Computed values

formula  space group  method  result  measured
Cu2Sn  P63/mmc  vdW-DF3-opt2  density 8.53 g/cm³; energy above competing phases 182 meV/atom; states at Fermi level 0.33 per eV per atom  -
defect chalcopyrite CdIn2Te4  I-4  DFT-r2SCAN  density 5.56 g/cm³; energy above competing phases -18 meV/atom; cohesive energy 2.64 eV/atom  density = 5.9 g/cm³ (defect chalcopyrite)